DFT results

With PBEsol, we obtain for strontium selenide (space group Fm-3m, cubic) (+2.4% shear deformation between [001] and [110]) (remark: doubtful) a m_e* of 0.36 mₑ.
Calculations on MnFe2Co2 (space group Fmmm) (-3% biaxial strain in the (001) plane) with PBE yield a longest center-to-vertex distance in the Mn coordination polyhedron of 2.456 Å and a strain along the (001) plane normal of 2.080 %.
Calculations on A15 Mo3Ga (under 1.5 GPa) with LDA yield a N(E) within ~0.2 eV of E_F of 0.436 states/eV per atom.
With r2SCAN, we obtain for ordered Zr0.5Ti0.5N (space group R-3m, rhombohedral) (cell parameters taken from ZrMoN2) a N(E) within ~0.2 eV of E_F of 0.403 states/eV per atom and an avg. Fermi velocity v_F of 6.476 10⁵ m/s.
Calculations on niobium vanadium nitride (Nb3V2N5) (space group Amm2, orthorhombic) (biaxially strained by -1% in the (100) plane) with PBE yield a computed band gap of 0.00 eV.
With WC, we obtain for ordered Si1.5Ge0.5C (space group P3m1, trigonal) (under 2 GPa) a N(E) within ~0.2 eV of E_F of 0.258 states/eV per atom.
With PBE, we obtain for VMoC2 (space group P4/mmm) a ρ of 7.262 g cm⁻³, a mean nearest-neighbour (NN) spacing of 2.134 Å, a length of lattice vector a of 3.026 Å, a lattice constant c of 4.269 Å and an average distance from the V site to its 6 nearest neighbors of 2.138 Å.
With LDA, we obtain for bismuth titanium aluminum oxide (Bi2TiAlO6) (space group I4/m, tetragonal) (under 3 GPa) a (V − V_0)/V_0 of -1.373 %.
With PBE, we obtain for Ga4Sb3Bi (space group P-4m2, tetragonal) (remark: without LO-TO splitting) a top zone-centre optical mode of 208 cm⁻¹.
With PBEsol, we obtain for a sheet of vanadium tin sulfide (VSn2S6) (remark: doubtful) a N(E) within ~0.2 eV of E_F of 0.426 states/eV per atom.
With LDA, we obtain for LuNbP2I2 (space group Pm, monoclinic) (biaxially strained by +4.5% in the (100) plane) a computed band gap of 0.93 eV.
Calculations on antiperovskite Cu3PdN with PBEsol yield a cell volume per atom of 11.2 Å³ per atom.